First-principles data

1. Si (silicon), nearest-neighbor Al_Si–Se_Si pair, charge 0, spin 1/2, about C3v symmetry, nucleus: Se with 3 Si at 2.50 to 2.51 Å and 1 Al at 2.55 Å, part of the defect, 2.5 Å from the atom with the most spin: hybrid DFT (HSE06) (remark: probably depends on the cell's size; the isotropic part lacks core polarization; in a test radical the isotropic part was over 25% off the all-electron value) isotropic ⁷⁷Se hyperfine coupling a 1370 MHz, axial ⁷⁷Se hyperfine coupling b (A∥ = a + 2b) 17.0 MHz
2. GaAs (gallium arsenide), nearest-neighbor Se_As–H_i pair, charge +1, spin 1/2, about C3v symmetry, nucleus: Se with 1 H at 1.76 Å and 3 Ga at 2.52 to 2.53 Å, part of the defect and with the most spin: DD-PBE0 on HSE06 geometries (remark: this charge is never the stable one; the isotropic part lacks core polarization) isotropic ⁷⁷Se hyperfine coupling a 256 MHz, axial ⁷⁷Se hyperfine coupling b (A∥ = a + 2b) 188 MHz